Compound	System	Functional	Remark	Smallest-magnitude principal value of the ²⁹Si hyperfine tensor [MHz]	²⁹Si principal hyperfine coupling constant (intermediate in magnitude) [MHz]	²⁹Si HF tensor principal value Aii (largest in magnitude) [MHz]
3C-silicon carbide	Va_{Si}–B_{Si} pair, 3C polytype, charge -1, spin 1, about Cs symmetry, nucleus: Si with 4 C at 1.85 to 1.90 Å, 3.72 Å from the atom with the most spin, mean of 4 alike	HSE	the ground state is unsure; may be spin-contaminated; the isotropic part lacks core polarization	14.4	14.8	15.6